Compound, Space group, Case, Theory, Remark, Highest-frequency Γ mode without LO–TO splitting [cm⁻¹]
CoZr5, P4/mmm, shear strain of +4.5% between the [100] and [001] directions, HSE06, without LO-TO splitting, 212